Computed values

Crystal	Symmetry	Theory	Result
CuZn2InSe4	I-4	the study of doping limits (r2SCAN+rVV10, against HSE06's band edges)	Fermi-level limit for hole doping, measured upward from the top of the valence band 0.28 eV; n-type doping limit below the conduction band minimum 0.22 eV; lower of the n-type and p-type doping limits 0.22 eV
Ag3AsS4	Pmn21, #31	the study of doping limits (r2SCAN+rVV10, against HSE06's band edges)	Fermi-level limit for hole doping, measured upward from the top of the valence band 0.27 eV
bismuth niobium oxide (BiNbO4)	Pnna, #52	the study of doping limits (r2SCAN, against HSE06's band edges)	Fermi-level limit for hole doping, measured upward from the top of the valence band 1.38 eV
Ba3ZnO4	Pnma	the study of doping limits (r2SCAN, against HSE06's band edges)	Fermi-level limit for hole doping, measured upward from the top of the valence band 0.65 eV; n-type doping limit below the conduction band minimum 1.83 eV
ordered Mg0.2Cd0.8Te	I-4m2, #119	the study of doping limits (r2SCAN+rVV10, against HSE06's band edges)	Fermi-level limit for hole doping, measured upward from the top of the valence band -0.02 eV; n-type doping limit below the conduction band minimum -0.13 eV; larger of the n-type and p-type doping limits -0.02 eV
wurtzite ZnO	P63mc	the study of doping limits (r2SCAN, against HSE06's band edges)	Fermi-level limit for hole doping, measured upward from the top of the valence band 0.02 eV; n-type doping limit below the conduction band minimum -1.87 eV
magnesium cadmium oxide (MgCd2O3)	P-3m1, #164	the study of doping limits (r2SCAN, against HSE06's band edges)	Fermi-level limit for hole doping, measured upward from the top of the valence band 0.76 eV; n-type doping limit below the conduction band minimum -1.13 eV
Cd3SeS2	Cmc21, #36	the study of doping limits (r2SCAN, against HSE06's band edges)	Fermi-level limit for hole doping, measured upward from the top of the valence band -0.12 eV; n-type doping limit below the conduction band minimum -0.904 eV